Calculated properties

Crystal; Symmetry; System; Method; Average DOS within approximately ±0.2 eV of the Fermi level [states/eV per atom]; Strain energy per atom [meV/atom]; Average in-plane normal stress (+ tensile, − compressive) [GPa]
Nb2VMn3; P4/mmm; biaxially strained by +3% in the (110) plane, cell otherwise fixed; PBEsol; 0.407; 37.66; 14.30